Simulation summary

A 2D sheet of Sb<sub>6</sub>SSe<sub>3</sub>Te<sub>5</sub> in Cm (number of layers: 2) was studied in HISS (remark: doubtful), where its E<sub>vac</sub> − E<sub>CBM</sub> equals 4.38 eV.

Within r2SCAN+D3(BJ), the (010) surface of Ba2CaUO6 in P21/c (9.1 Å film) is found to have an E<sub>vac</sub> − E<sub>CBM</sub> of 3.32 eV.

Within LDA, the (100) surface of In3GaP4 in I-42m (11.5 Å film) is found to have an E<sub>vac</sub> − E<sub>CBM</sub> of 4.22 eV.

Ge substituting for Sn in a sheet of SnPtO4 (25% Ge) was studied in HSE06, where its E<sub>vac</sub> − E<sub>CBM</sub> equals 4.77 eV.

A 2D sheet of In<sub>4</sub>Se<sub>3</sub>S was studied in HSE06 (remark: doubtful), where its E<sub>vac</sub> − E<sub>CBM</sub> equals 4.22 eV.

Within r2SCAN, a neutral Se-on-S antisite (next to 2 Hf and 1 Ti) in a sheet of Hf2TiS4Se2 (27-atom cell) is found to have an E<sub>vac</sub> − E<sub>CBM</sub> of 5.48 eV.

Within r2SCAN, Se substituting for Te in a sheet of GeTe (6.25% Se) (remark: doubtful) is found to have an E<sub>vac</sub> − E<sub>CBM</sub> of 3.50 eV.

Within optB86b-vdW, a sheet of BiAs3S6 in P21/m (1 layer) is found to have an E<sub>vac</sub> − E<sub>CBM</sub> of 4.61 eV.

A 2D sheet of In<sub>2</sub>TeSe was studied in HSE06 (remark: doubtful), where its E<sub>vac</sub> − E<sub>CBM</sub> equals 4.24 eV.

Within LDA, the Rb<sub>2</sub>AgTaS<sub>4</sub>(010) surface in Fddd (13.5 Å slab) is found to have an E<sub>vac</sub> − E<sub>CBM</sub> of 2.86 eV.

Within r2SCAN+rVV10, a 2D sheet of In<sub>2</sub>SeS in Imm2 (number of layers: 2) is found to have an E<sub>vac</sub> − E<sub>CBM</sub> of 4.47 eV.

The (100) surface of Cu2InAlTe4 in I-42m (6.1 Å film) was studied in PBEsol, where its E<sub>vac</sub> − E<sub>CBM</sub> equals 3.85 eV.